Simulation summary

Zr2Rh (space group No. 140), Pd_Rh defect, on 1 of 8 sublattice sites by r²SCAN → N(E) within ~0.4 eV of EF 1.202 states/eV per atom
ordered In0.25Al0.75As (space group No. 139) by PBE+D3(BJ) → N(E) within ~0.4 eV of EF 0.405 states/eV per atom
ordered Mg0.5Zn0.5O (space group No. 31), biaxially strained by +1% in the (001) plane (tetragonal {100}) by HSE → calculated maximum gap around the Fermi energy 3.462 eV, calculated E_LUMO − E_HOMO 3.462 eV; vs experimental value: Mg0.5Zn0.5O (alloy): band gap = 4.5 eV (film)
K2PdBrCl3 (space group No. 38) by rSCAN (remark: doubtful) → directionally averaged hole effective mass (harmonic mean) 3.429 m₀
Be3MgO4 (space group No. 121), Cu_Mg defect, on 1 of 8 sublattice sites by MACE-MPA-0 (machine-learned potential) → substitution energy E_sub 4.48 eV
AuAlAsBr (space group Cc), Ga substituting for Al, 1 in 8 by PET-OMat-S (machine-learned potential) → substitution energy E_sub 0.42 eV
Pt2Pd4GeSi2 (space group No. 38), Ni_Pt defect (4-fold site), on 1 of 8 sublattice sites by GGA-PBE → N(E) within ~0.4 eV of EF 0.225 states/eV per atom
Al7InGa2P10 (space group No. 6) by r2SCAN+D3(BJ)-ATM (remark: doubtful) → electron effective mass m* 0.35 m₀
TaNi3 (space group No. 59), (100)-oriented surface, 6.3 Å slab by GGA-PBEsol → N(E) within ~0.2 eV of EF 0.450 states/eV per atom
aluminum phosphide, (110)-oriented slab, thickness ≈ 12 Å, N substituted for the outermost P by GGA-PBEsol → calculated smallest direct gap 0.548 eV
L10 PtFe (space group No. 123), (110)-oriented surface, 9.5 Å slab by GGA-PBEsol → avg. NN distance rNN 2.623 Å, slab thickness d between the centres of the outermost atoms 7.539 Å, smallest interatomic separation 2.610 Å
Al5P2As3 (space group R3m) by CHGNet 0.3.0 (machine-learned potential) → average volume per atom 22.2 A^3/atom
Ti3Cr2N5 (space group R-3m), C substituting for N (next to 6 Ti), 20% C by vdW-DF2 (remark: not the ground state) → N(E) within ~0.4 eV of EF 0.380 states/eV per atom, spin polarization near EF 11.15 %, net spin magnetization integrated over the cell 5.072 μB, max. atomic spin moment ms 2.531 μB
HfZr2CN2 (space group No. 44) by SevenNet-l3i5 (machine-learned potential) → average volume per atom 12.4 A^3/atom
KRb3SeS4 (space group R3m) by GGA-PBEsol (remark: doubtful: it includes the strain energy of another functional's geometry) → E_form -0.69 eV/atom
Hf3Zr3N4O6 (space group No. 8), vanadium-on-Hf substitution (site 3 of 3), V doping level: 11.1% by LDA → net spin magnetization integrated over the cell 1 μB, max. atomic spin moment ms 0.958 μB
BiSbScFeO6 (space group No. 146) by SCAN (remark: doubtful) → electron effective mass m* 3.33 m₀
CdZn2S3 (space group No. 156), Ga_Cd defect (site 2 of 2), on 1 of 6 sublattice sites by GGA-PBEsol → unit cell dimension a 3.871 Å, ΔV/V (per-atom volumes) -0.087 %
α-gallium oxide (space group No. 167), (0001)-oriented surface, 4.5 Å slab by PET-MAD-S 1.6 (machine-learned potential) → γ_surf 1.27 J/m²
HfZr2S2Se4 (space group No. 156), P_Se defect (site 3 of 4), on 1 of 16 sublattice sites by PET-MAD-S 1.6+D3(BJ) (machine-learned potential) → substitution energy E_sub 2.13 eV
Ba2Sn5Ge (space group Amm2) by LDA → E_form -0.52 eV/atom
VSiC2 (space group No. 186), v_C⁰ defect (next to 3 Si and 1 V), relative to the pure elements, supercell of 32 atoms by MACE-MPA-0 (machine-learned potential) → formation energy E_f 1.37 eV
CSi3 (space group P3m1), neutral C vacancy (site 2 of 2), under -0.5% of biaxial strain in the (0001) plane, 32-atom cell by r²SCAN (remark: doubtful: a label or description may not fit the structure that was computed) → N(E) within ~0.4 eV of EF 0.157 states/eV per atom
lithium metasilicate (space group No. 36), (110)-oriented surface, 4.6 Å slab by LDA → γ_surf 1.80 J/m²
WMo3Se3S3Te2 (space group No. 6), V_Se⁰ defect (site 3 of 3), relative to the pure elements, supercell of 24 atoms by PBE+D3(BJ) → formation energy E_f 3.20 eV
Cs3RbF4 (space group Pm-3m) by PET-MAD-S 1.6 (machine-learned potential) → E_form -2.87 eV/atom
ordered Sn0.5Si0.5 (space group No. 119), (100)-oriented surface, 16.1 Å slab by GGA-PBE → N(E) within ~0.2 eV of EF 0.423 states/eV per atom
MgSnI6, 2D sheet by HSE → ionization energy 7.12 eV
W2Mo2Se3Te5 (space group No. 6) by vdW-DF → N(E) within ~0.4 eV of EF 0.292 states/eV per atom
InGaAsSb (space group No. 160), Sb_i⁰ defect, cell size N_atoms = 52 by r²SCAN → N(E) within ~0.4 eV of EF 0.117 states/eV per atom
VSn2 (space group Fddd), (010) surface, 4.7 Å film by GGA-PBE → N(E) within ~0.2 eV of EF 0.962 states/eV per atom
Sb2Se2Te (space group R3m), sheet, 1 layer by HSE (remark: doubtful) → electron affinity (EA) 4.07 eV